Simulation summary

r²SCAN+rVV10 predicts that tetragonal (P42/nmc) Hf0.5Zr0.5O2 with Gd on 6.25% of the cation sites, Ti on 3.12% of the cation sites and compensating vacancies on 1.56% of the O sites (stress-free, one quasi-random Zr15Hf14Gd2TiO63 cell) has a Q_Bader(Gd), mean of 2.22 e, a Q_Bader(Hf), mean of 2.74 e, a Q_Bader(Zr), mean of 2.69 e, a Q_Bader(Ti), mean of 2.32 e and a Q_Bader(O), mean of -1.36 e.
r²SCAN+rVV10 predicts that monoclinic (P21/c) Hf0.5Zr0.5O2 with Gd on 12.5% of the cation sites and compensating vacancies on 3.12% of the O sites (clamped to the polar phase's (001) plane at 0% biaxial strain, in its own lowest orientation, one quasi-random Hf14Zr14Gd4O62 cell) has a Q_Bader(Gd), mean of 2.20 e, a Q_Bader(Hf), mean of 2.71 e, a Q_Bader(Zr), mean of 2.67 e and a Q_Bader(O), mean of -1.36 e.
r²SCAN+rVV10 predicts that monoclinic HfO2, space group P21/c, doped with gadolinium (6.25% of cation sites) and containing 1.56% compensating oxygen vacancies (εxx = εyy = +3% referred to the polar phase's (001) plane, this phase's own lowest-energy orientation, one SQS realization, Hf30Gd2O63) has a Q_Bader(Gd), mean of 2.20 e, a Q_Bader(Hf), mean of 2.72 e and a Q_Bader(O), mean of -1.36 e.
r²SCAN+rVV10 predicts that Gd-doped tetragonal (P42/nmc) HfO2 with Gd on 12.5% of cation sites and compensating vacancies on 3.12% of O sites (zero stress, one Hf28Gd4O62 special quasirandom structure (SQS)) (remark: the tetragonal cell is distorted, and is tetragonal only on average) has a Q_Bader(Gd), mean of 2.22 e, a Q_Bader(Hf), mean of 2.73 e and a Q_Bader(O), mean of -1.38 e.
r²SCAN+rVV10 predicts that tetragonal (P42/nmc) Hf0.5Zr0.5O2 with Gd on 3.12% of the cation sites and F on 1.56% of the anion sites (stress-free, one quasi-random Zr16Hf15GdO63F cell) has a Q_Bader(Gd), mean of 2.23 e, a Q_Bader(Hf), mean of 2.74 e, a Q_Bader(Zr), mean of 2.70 e, a Q_Bader(O), mean of -1.36 e and a Q_Bader(F), mean of -0.82 e.
r²SCAN+rVV10 gives antipolar o-ZrO2 (Pbca) doped with 6.25 cat.% Gd and with F on 3.12% of the anion sites (zero stress, one Zr30Gd2O62F2 special quasirandom structure (SQS)) a Q_Bader(Gd), mean of 2.22 e, a Q_Bader(Zr), mean of 2.69 e, a Q_Bader(O), mean of -1.35 e and a Q_Bader(F), mean of -0.82 e.
r²SCAN+rVV10 gives Gd- and Nb-codoped o-ZrO2 (Pca2₁), Gd at 3.12% and Nb at 3.12% of the cation sublattice (zero stress, one Zr30GdNbO64 special quasirandom structure (SQS)) a Q_Bader(Gd), mean of 2.21 e, a Q_Bader(Zr), mean of 2.69 e, a Q_Bader(Nb), mean of 2.88 e and a Q_Bader(O), mean of -1.34 e.
r²SCAN+rVV10 predicts that monoclinic ZrO2, space group P21/c, doped with gadolinium (6.25% of cation sites) and containing 1.56% compensating oxygen vacancies (εxx = εyy = -3% referred to the polar phase's (001) plane, this phase's own lowest-energy orientation, one SQS realization, Zr30Gd2O63) (remark: the monoclinic phase is strongly distorted) has a Q_Bader(Gd), mean of 2.19 e, a Q_Bader(Zr), mean of 2.67 e and a Q_Bader(O), mean of -1.34 e.